Task: estimate the LDA (VWN) result for α-ditungsten carbide in P-3m1.
Answer: density of states within about 0.2 eV of the Fermi energy 0.472 states/eV per atom and average electron speed at the Fermi level 6.803 10⁵ m/s

Q: What does vdW-DF-cx give for Cd₃SeTe₂ in C2 (+1.5% biaxial strain in the (001) plane)?
A: The density of states within about 0.2 eV of the Fermi energy is 0.019 states/eV per atom.

Task: estimate the r2SCAN result for TiCu in R-3m.
Answer: density of states within about 0.2 eV of the Fermi energy 1.057 states/eV per atom and average electron speed at the Fermi level 3.635 10⁵ m/s

Q: What does r2SCAN+D3(BJ) give for Au8S in F-43m?
A: The density of states within about 0.2 eV of the Fermi energy is 0.135 states/eV per atom.

Task: estimate the PBEsol result for HfZrN in Cmmm (-1% uniaxial strain along [010]).
Answer: density of states within about 0.2 eV of the Fermi energy 0.459 states/eV per atom, strain energy Es 1.534 meV per atom and tension-positive uniaxial stress -3.222 GPa

Task: estimate the LDA result for WReS2Se2 in P-6m2.
Answer: density of states within about 0.2 eV of the Fermi energy 0.498 states/eV per atom

Q: What does revTPSS give for Al₂Cu in P4/mmm (at 9 GPa)?
A: The density of states within about 0.2 eV of the Fermi energy is 0.263 states/eV per atom.

Task: estimate the r2SCAN result for ReTe2 in P-3m1.
Answer: density of states within about 0.2 eV of the Fermi energy 0.577 states/eV per atom, average electron speed at the Fermi level 4.761 10⁵ m/s, spin polarisation near the Fermi level 15.90 % and highest spin magnetic moment among all atomic sites 1.547 Bohr magnetons